Simulation summary

## wurtzite AlN, interstitial hydrogen (Hᵢ), charge 0, spin 1/2, about C3v symmetry, nucleus: Al with 4 N at 1.89 to 1.90 Å, 2.45 Å from the atom with the most spin, mean of 3 alike
HSE results
remark: this charge is never the stable one; the isotropic part lacks core polarization
isotropic component of the aluminum-27 hyperfine interaction: 4.49 MHz
b(²⁷Al) = (A∥ − A_iso)/2: 1.03 MHz

## clean (110) facet of Mo, MoOCl4 adsorbed on a full inhibitor layer of butanal (bound by butanal → C4H7O* + ½ H2; 5.9 per nm²), less one molecule per cell,, supercell area of 1.54 nm²
transition-state theory on r²SCAN+rVV10 results
remark: not checked against measurements; it binds more strongly between the inhibitors; the adsorbed precursor is ionized, so this holds only at about one per cell; with estimated vibrations
kB T² d ln k_des/dT for molecular desorption at 400 °C: 1.79 eV
log10 of the pre-exponential factor for molecular desorption in s⁻¹ at 400 °C: 16.6
log10 of the molecular desorption rate constant in s⁻¹ at 250 °C: -0.7
log10 of the molecular desorption rate constant in s⁻¹ at 400 °C: 3.2
log10 of the molecular desorption rate constant in s⁻¹ at 550 °C: 5.6